DFT results

RuBe4 (space group Cmcm), (100) surface by GGA-PBEsol -> work function 5.08 eV
Al1 C2 Zr4 (space group Cmcm), (023) surface by r2SCAN meta-GGA -> work function 3.55 eV
Bi1 C1 Hf2 (space group P6<sub>3</sub>/mmc), (0001) surface by r2SCAN meta-GGA -> work function 4.86 eV
Co1 Mn1 Te1 (space group F-43m), (110) surface by r2SCAN meta-GGA -> work function 4.05 eV
Gd5 Te7 (space group C2/m), (31-1) surface by r2SCAN meta-GGA -> work function 3.49 eV
Ag2 Ca1 Zn3 (space group P6/mmm), (20-21) surface by r2SCAN meta-GGA -> work function 3.65 eV
Bi1 Tb5 Te5 (space group C2/m), (010) surface by r2SCAN+rVV10 -> work function 3.40 eV
Ca1 In2 Pd1 (space group Cmcm), (170) surface by r2SCAN meta-GGA -> work function 3.41 eV
Ni1 Pd1 Si2 (space group P2<sub>1</sub>/m), (001) surface, no spin by r2SCAN meta-GGA -> work function 4.59 eV
Mo1 Ni8 (space group I4/mmm), (110) surface, no spin by GGA-PBEsol -> work function 4.93 eV
P1 S2 Sc3 (space group Immm), (105) surface by r2SCAN meta-GGA -> work function 2.89 eV
Ti4ON (space group Fdd2), (110) surface by r2SCAN meta-GGA -> work function 3.61 eV
Co7 Fe3 (space group P4/mmm), (110) surface by r2SCAN+rVV10 -> work function 5.00 eV
Fe5 Mn5 Si6 (space group Amm2), (010) surface by r2SCAN meta-GGA -> work function 4.89 eV
Ho2 Ir3 Nd2 (space group R-3m), (0001) surface by r2SCAN meta-GGA -> work function 2.20 eV
N1 Sn3 Zr5 (space group P6<sub>3</sub>/mcm), (0001) surface by r2SCAN meta-GGA -> work function 3.27 eV